Computed values

rev-vdW-DF2 gives the reaction MoH2(Cp)* → MoH(Cp)* + H* on Si-terminated hexagonal MoSi2(10-11) a d_TS(Mo-H), breaking bond of 2.47 Å, an absolute value of the transition-state imaginary frequency, frozen slab of 568 cm⁻¹, a net charge on the adsorbate at the saddle point (Bader partitioning) of -0.02 e and a ZPE correction to E_a,fwd of -0.05 eV.

rev-vdW-DF2 predicts that the reaction MoH2Cp2* + H* → MoHCp2* + H2* on Mo(111) (remark: the barrier may be far too high, as the path may not begin at the reactant's lowest pose) has a d_TS(Mo-H), breaking bond of 2.52 Å, a forming H–H bond length in the transition state of 0.93 Å, an absolute value of the transition-state imaginary frequency, frozen slab of 56 cm⁻¹, a net charge on the adsorbate at the saddle point (Bader partitioning) of -1.43 e and a ZPE correction to E_a,fwd of -0.08 eV.